Crystal & Space group & System & Method & Electron affinity [eV] \\
\hline
Ta2S3(110) surface & P21/m, No. 11 & 8.6 Å thin film & DFT (r2SCAN) & 3.12 \\